## C₂H₈MnN₂O₄Te₂ [P2₁/c, #14], under an applied pressure of 8 GPa
HSE06 results
remark: doubtful
hole conductivity effective mass (directional harmonic mean): 0.730 m_e

## beta-vanadium pentoxide, (001) plane strained biaxially by +2%
vdW-DF-C09 results
hole conductivity effective mass (directional harmonic mean): 2.187 m_e

## HfO2 [P42/nmc], -1.6% uniaxial strain along [110]
PBEsol results
remark: doubtful
hole conductivity effective mass (directional harmonic mean): 1.086 m_e

## RbBrF [I4/mmm, #139], keeping the RbClF lattice
LDA results
hole conductivity effective mass (directional harmonic mean): 1.692 m_e

## Mg3Pb3Se5Te [P3m1], on the lattice of Mg3Cd3Se5Te
HLE16 results
hole conductivity effective mass (directional harmonic mean): 1.409 m_e

## FeN₃O₃Br [P6₃mc, #186]
r2SCAN+D3(BJ) results
remark: doubtful
hole conductivity effective mass (directional harmonic mean): 4.083 m_e

## C₆H₆INO [P2₁, #4]
r2SCAN+D3(BJ) results
hole conductivity effective mass (directional harmonic mean): 1.726 m_e

## NaHCl₂ [Pnnm, #58], uniaxially strained by +4.5% along [010]
vdW-DF-cx results
remark: doubtful
hole conductivity effective mass (directional harmonic mean): 1.868 m_e

## BeCdSnO₄ [P4̄2₁m, #113]
r2SCAN results
hole conductivity effective mass (directional harmonic mean): 0.738 m_e
energy relative to the I4̄ ordering: 137.5 meV atom⁻¹

## ScAuV₂O₇ [C2, #5]
r2SCAN results
remark: doubtful
hole conductivity effective mass (directional harmonic mean): 2.110 m_e

## Mg₂AgAlTe₄ [I4̄2m, #121]
vdW-DF-cx results
hole conductivity effective mass (directional harmonic mean): 0.425 m_e

## C₈H₈I₄ [P2₁/c, #14], uniaxially strained by +3% along [010]
rVV10 results
hole conductivity effective mass (directional harmonic mean): 1.380 m_e
energy relative to the unstrained structure: 0.554 meV atom⁻¹
σ (uniaxial, tension positive): 0.385 GPa

## Bi₂AlS₄I [C2/m, #12]
BLYP results
remark: doubtful
hole conductivity effective mass (directional harmonic mean): 0.896 m_e

## C₆H₄Br₂O₂S [Pc, #7], (001) plane strained biaxially by -1%
rVV10 results
remark: doubtful
hole conductivity effective mass (directional harmonic mean): 3.638 m_e

## CaCdC₂O₆ [R3̄, #148]
MS1 results
hole conductivity effective mass (directional harmonic mean): 2.100 m_e

## C26H10F4S4 [P21/c]
GAM results
remark: doubtful
hole conductivity effective mass (directional harmonic mean): 5.240 m_e

## YHfNO₂ [I2₁2₁2₁, #24], under an applied pressure of 10 GPa
r2SCAN results
hole conductivity effective mass (directional harmonic mean): 1.030 m_e

## K₂UO₄ (potassium uranate) [Cmmm, #65]
PBEsol results
hole conductivity effective mass (directional harmonic mean): 4.243 m_e
arithmetic mean of the Voigt and Reuss shear moduli: 23.37 GPa
VRH-averaged elastic modulus E: 58.45 GPa
VRH Poisson's ratio: 0.251
longitudinal acoustic velocity (polycrystalline average): 4.041 km s⁻¹

## In4TeSe2S [P3m1]
PBEsol+D3(BJ) results
remark: doubtful: the gap is so narrow that the bands may be inverted
hole conductivity effective mass (directional harmonic mean): 0.172 m_e

## GaBr₂ (gallium dibromide) [C2/m, #12]
rev-vdW-DF2 results
hole conductivity effective mass (directional harmonic mean): 0.974 m_e
median optical transition energy: 5.966 eV

## Hg3Ga2O6 [R-3c], on the lattice of Sr3Ga2O6
PBEsol results
hole conductivity effective mass (directional harmonic mean): 2.240 m_e

## CsLaS₂ [R3̄m, #166]
r2SCAN results
remark: doubtful
hole conductivity effective mass (directional harmonic mean): 0.845 m_e

## BaAgAuSiTe₃Se [P1, #1]
r2SCAN results
hole conductivity effective mass (directional harmonic mean): 0.321 m_e

## alpha-tetrathiafulvalene (C₆H₄S₄) [P2₁/c, #14]
PBEsol+D3(BJ) results
hole conductivity effective mass (directional harmonic mean): 2.064 m_e

## KMg₄As₃ [R3̄m, #166], keeping the KMg₄Sb₃ lattice
MS2 results
hole conductivity effective mass (directional harmonic mean): 0.291 m_e

## CH₇N₇O₄ [Pc, #7], -3% biaxial strain in (001), no Poisson relaxation
HISS results
remark: doubtful
hole conductivity effective mass (directional harmonic mean): 3.418 m_e

## Sr₄PBiSe [I4mm, #107]
PBEsol results
remark: doubtful: the gap is so narrow that the bands may be inverted
hole conductivity effective mass (directional harmonic mean): 0.401 m_e

## HfZrSi₂C₄ [P3m1, #156]
r2SCAN results
hole conductivity effective mass (directional harmonic mean): 1.960 m_e
median optical transition energy: 4.157 eV

## double perovskite MgLa₂GeO₆, (0001) plane strained biaxially by -2%
WC results
remark: doubtful
hole conductivity effective mass (directional harmonic mean): 1.661 m_e

## IrSeF [P3m1]
r2SCAN+rVV10 results
hole conductivity effective mass (directional harmonic mean): 0.650 m_e

## Na₂LiSbSe₄ [I4̄, #82]
PBEsol results
hole conductivity effective mass (directional harmonic mean): 0.939 m_e

## CaCo3SiGe3O12 [R-3]
PBEsol results
remark: doubtful: the gap is so narrow that the bands may be inverted
hole conductivity effective mass (directional harmonic mean): 6.561 m_e